First-principles data

formula; method; remark; result
boron nitride (110) (F-43m) covered by scandium niobate (110) (P2/c); r2SCAN+rVV10 with HSE06 band edges; -; "VBO (ScNbO₄ relative to BN) -1.88 eV; CBO (ScNbO₄ relative to BN) -2.54 eV"
hafnium oxide (010) (Pbca) covered by zirconia(100) (Pca2₁); r2SCAN+rVV10 with HSE06 band edges; -; "VBO (ZrO₂ relative to HfO₂) 0.33 eV; CBO (ZrO₂ relative to HfO₂) -0.18 eV"
magnesium dititanate (001) (Cmcm) covered by yttrium dititanate (110) (Fd-3m); r2SCAN+rVV10 with HSE06 band edges; -; "VBO (Y₂Ti₂O₇ relative to MgTi₂O₅) 0.12 eV; CBO (Y₂Ti₂O₇ relative to MgTi₂O₅) 0.17 eV"
copper aluminum oxide (01-12) (R-3m) covered by zinc tin antimonide (100) (I-42d); r2SCAN+rVV10 with HSE06 band edges; -; "VBO (ZnSnSb₂ relative to CuAlO₂) 1.37 eV; CBO (ZnSnSb₂ relative to CuAlO₂) -1.76 eV"
bismuth oxysulfide (021) (Pnnm) covered by tellurium(10-10) (P3₁21); r2SCAN+rVV10 with HSE06 band edges; -; VBO (Te relative to Bi₂O₂S) 1.10 eV
magnesium germanium arsenide (110) (I-42d) covered by calcium magnesium nitride (10-11) (P-3m1); r2SCAN+rVV10 with HSE06 band edges; -; "VBO (CaMg₂N₂ relative to MgGeAs₂) -0.61 eV; CBO (CaMg₂N₂ relative to MgGeAs₂) 1.19 eV"
beryllium sulfide (110) (F-43m) covered by disilicon dinitride oxide (110) (Cmc2₁); r2SCAN+rVV10 with HSE06 band edges; -; "VBO (Si₂N₂O relative to BeS) -0.28 eV; CBO (Si₂N₂O relative to BeS) 2.29 eV"
platinum diphosphide (100) (Pa-3) covered by AlInAs₂(001) (P-4m2) [zincblende (100)]; r2SCAN+rVV10 with HSE06 band edges; -; "VBO (AlInAs₂ relative to PtP₂) -0.37 eV; CBO (AlInAs₂ relative to PtP₂) -0.73 eV"
thorium diselenide (001) (Pnma) covered by Ag₂BaS₂(0001) (P-3m1); r2SCAN+rVV10 with HSE06 band edges; -; "VBO (Ag₂BaS₂ relative to ThSe₂) -0.88 eV; CBO (Ag₂BaS₂ relative to ThSe₂) 0.06 eV"
I-42d CuGaTe2(110) on I-42d AgInSe2(110); r2SCAN+rVV10; not checked against measurements; "VBO (CuGaTe₂ relative to AgInSe₂) 0.81 eV; CBO (CuGaTe₂ relative to AgInSe₂) 1.08 eV"
hafnium disulfide (0001) (P-3m1) covered by BaMg₂P₂(0001) (P-3m1); r2SCAN+rVV10 with HSE06 band edges; -; "VBO (BaMg₂P₂ relative to HfS₂) 1.42 eV; CBO (BaMg₂P₂ relative to HfS₂) 1.33 eV"
F-43m GaP(110) on P-4m2 Si3Ge(112) [diamond structure (110)]; r2SCAN+rVV10 with HSE06 band edges; not checked against measurements; "VBO (GaP relative to Si₃Ge) -0.63 eV; CBO (GaP relative to Si₃Ge) 0.75 eV"